r2SCAN ΔSCF on r2SCAN+rVV10 geometries run on α-cristobalite SiO2(101) with 4.9 single silanols per nm², N atom (in Cl3H2MoN; bonded to 2 H and Mo) of the adsorbed product of the step O-MoCl4* + NH3 → O-MoCl3(NH2)* + HCl (earlier: MoCl5 binds at O-H and loses Cl as HCl), coverage 0.61 per nm² (remark: its lab check passed, but had no case like this; the product may have lower forms) finished: BE(N 1s) relative to E_vac of the surface prior to adsorption (single-line experimental calibration) = 404.45 eV
RPBE//rev-vdW-DF2 run on the reaction MoF2* → MoF* + F* on Mo(110) precovered with 8.0 N per nm², 1.12 nm² cell (remark: this method puts whole depositions too far uphill; the surface itself rearranges) finished: ΔE of reaction with adsorbates at infinite separation = 0.31 eV